Within r²SCAN+rVV10+SOC, MgSiF6 (Fm-3m) is found to have a mean electron mass of 0.58 m_e.
Sr2Cu2CdO2Se2 (I4/mmm) was studied in DFT-r2SCAN, where its hole mass (harmonic mean over directions) equals 0.606 m_e.
Within DFT-HSE06, TiCu3 (Fm-3m) (remark: without LO-TO splitting) is found to have a top optical phonon of 267 cm-1.
Within DFT-HSE06, Nb3Au (Cmmm) is found to have a density of states within about 0.2 eV of the Fermi level of 0.610 states/eV per atom and a mean Fermi velocity of 4.993 10⁵ m/s.
SrZn2P (I-4m2) was studied in optB88-vdW, where its volume equals 22.6 Å³/atom.
Within DFT-r2SCAN, Ga3N2As (P3m1) is found to have a lattice constant a of 3.441 Å, a lattice constant c of 17.16 Å, a density of 5.891 g/cm³, a mean distance to the nearest neighbour of 2.048 Å, a shortest distance from As to its first shell of neighbours of 2.297 Å and a longest distance from As to its first shell of neighbours of 2.466 Å.
Within DFT-HSE06, Mg2Cd3S3Se2 (R3m) ((0001) biaxial strain, ε = -1.5%) is found to have a lattice constant a of 4.108 Å, a lattice constant c of 51.88 Å, a density of 4.205 g/cm³, a mean distance to the nearest neighbour of 2.526 Å, a shortest distance from Se to its first shell of neighbours of 2.572 Å and a longest distance from Se to its first shell of neighbours of 2.639 Å.
Within DFT-PBEsol, Fr2MoOI5 (I4mm) (-4.5% [110] uniaxial strain, lateral dimensions fixed) (remark: not the ground state) is found to have a largest spin moment on one atom of 0.413 μB, an energy relative to the unstrained cell of 4.123 meV/atom and a uniaxial stress, positive in tension of -0.752 GPa.